DFT results

| Crystal | Space group | Method | Width of the hyperbolic region [eV] | Average interband ε₂ between 800 and 2500 nm |
|---|---|---|---|---|
| LaAuZn2Al | Imm2 | r²SCAN | 0.00 | 38 |
| Mg2Ag5Zn2 | P-6m2 | r²SCAN | 0.00 | 19 |
| Mg3PdCu2In3 | P-62m | r²SCAN | 0.00 | 65 |
| Y4Pt3Zn | Pmm2 | r²SCAN | 0.00 | 42 |
| PtAuSn2 | P-3m1 | r²SCAN | 0.00 | 35 |
| Y2Ir2Zn15 | R-3m | r²SCAN | 0.00 | 68 |
| Ca2Ni2Rh3B4 | Fmmm | r²SCAN | 0.00 | 28 |
| Y4Rh2Zn | P4/mmm | r²SCAN | 0.00 | 31 |
| CaPdSn | P-62m | r²SCAN | 0.00 | 31 |
| CaPd4As2 | P42/mnm | r²SCAN | 0.00 | 48 |
| Sc2Mg | Cmcm | r²SCAN | 0.00 | 32 |
| Ti6NbRh5 | Immm | r²SCAN | 0.00 | 48 |
| CaPd5Si2 | Immm | r²SCAN | 0.00 | 37 |
| GaAl8 | I4/mmm | r²SCAN | 0.00 | 54 |
| TbPd2Ge2 | I4/mmm | r²SCAN | 0.00 | 25 |
| PdAu6Zn8 | R-3 | r²SCAN | 0.00 | 47 |